Simulation summary

- ScPo (P63/mmc): r²SCAN (remark: without LO-TO splitting) ω_max(Γ) 179 1/cm
- Sc3TiSn2N2 (P3m1), ε_biax = +1.6% in the (0001) plane: SevenNet-l3i5 (machine-learned potential) cell volume per atom 17 A^3/atom